Simulation summary

GeO2 (germanium(IV) oxide) (No. 12), (001) face, 10.6 Å film; DFT-r2SCAN; surface energy: 0.71 J/m²
pyrochlore Tl2Pt2O7, substitutional In impurity at the Tl site (In_Tl), 1 in 8; DFT-r2SCAN; theoretical widest gap near the Fermi level: 1.178 eV; theoretical gap between filled and empty levels: 1.178 eV
ordered NiSe1.5S0.5 (No. 12), two-dimensional crystal, 2 layers; rVV10; cleavage energy: 0.70 J/m²
Sc6SbAs3S2 (No. 2), substitutional Y impurity at the Sc site (Y_Sc) (next to 3 As, 2 S and 1 Sb), 1 in 18; DFT-HSE06; density of states within about 0.4 eV of the Fermi level: 0.262 states/eV per atom
CaBi2S4 (calcium bismuth sulfide), neutral S vacancy (V_S) (6-fold site) in a sheet, 28-atom cell; r2SCAN+D3(BJ)-ATM (remark: doubtful); ionization energy: 5.32 eV
Ta2MoS5Se (No. 8), two-dimensional crystal, 2 layers; r2SCAN+D3(BJ); cleavage energy: 0.49 J/m²
KMnTe2 (potassium manganese telluride) (No. 119); PBEsol+DMFT; largest lasting moment of a d shell in the paramagnet: 3.783 μB; largest instantaneous moment of a d shell: 3.922 μB
Ba4CuZn (P4/mmm), (110) surface, 11.3 Å film; PET-OMat-S (machine-learned potential); surface energy: 0.26 J/m²